Task: estimate the DFT (r2SCAN) result for cobalt silicide (Co3Si) (Pm-3m).
Answer: net magnetization 1.13 μ_B/atom